DFT results

| Compound | Case | Functional | Remark | Standard Gibbs energy change at 25 °C [kJ/mol] |
|---|---|---|---|---|
| aqueous conversion of [RuO2(C2O4)(H2O)] (trigonal bipyramidal, triplet, ligand bound by 2 carboxyl O) to [RuO(C2O4)(OH)2] (square pyramidal, singlet, ligand bound by 2 carboxyl O) | balanced by liquid water; ligand, in any protonation state: oxalate | LC-ωPBE-D3(BJ)/SMD//B3LYP-D4 with no outer waters | not checked against measurements | 2.1 |
| aqueous conversion of [Ce(C3H6NO2)(H2O)6]²⁺ (distorted dodecahedral, doublet, ligand bound by 2 carboxyl O) to [Ce(C3H6NO2)(H2O)6]²⁺ (capped trigonal prismatic, doublet, ligand bound by 1 carboxyl O) | ligand, in any protonation state: β-alaninate | PBE0-D3(BJ)/SMD//B3LYP-D4 with no outer waters | not checked against measurements | 0.8 |
| aqueous conversion of [Pt(C3H2O4)(OH)(H2O)]⁻ (square planar, singlet, ligand bound by 2 carboxyl O) to [Pt(C3H3O4)(OH)2(H2O)]⁻ (square planar, singlet, ligand bound by 1 carboxyl O, protonated at carboxyl O) | balanced by liquid water; ligand, in any protonation state: malonate | r²SCAN-D4/SMD//B3LYP-D4 with no outer waters | not checked against measurements | 27.7 |
| aqueous conversion of [ScF3(OH)(H2O)2]⁻ (distorted octahedral, singlet) to [ScF3(OH)(H2O)]⁻ (trigonal bipyramidal, singlet) | H₂O(l) used to balance the equation | r²SCAN-D4/SMD//B3LYP-D4 with no outer waters | not checked against measurements | 6.3 |